compound, system, functional, remark, "core-level Ga 2p binding-energy shift (relative to its element's mean in the defect-free film, mean over 24 sites where that is Ga) [eV]", "core-level Ga 2p binding-energy shift (relative to its element's mean in the defect-free film, lowest of 24 sites where that is Ga) [eV]", "core-level Ga 2p binding-energy shift (relative to its element's mean in the defect-free film, highest of 24 sites where that is Ga) [eV]", scatter (1σ) of the core-level Ga 2p binding-energy shift (over 24 sites where that is Ga) [eV], "core-level Zn 2p binding-energy shift (relative to its element's mean in the defect-free film, mean over 15 sites where that is Zn) [eV]", "core-level Zn 2p binding-energy shift (relative to its element's mean in the defect-free film, lowest of 15 sites where that is Zn) [eV]"
amorphous InGaZnO4 with a low mass density of 5.24 g cm⁻³, metal with a share of the trapped electrons at an O vacancy (charge 0), HSE06 ΔSCF on r2SCAN geometries, not checked against measurements; a learned potential made the glass; some sites aren't minima in HSE06; some sites include a lasting rearrangement of the glass, -0.37, -0.76, 0.16, 0.27, 0.08, -0.54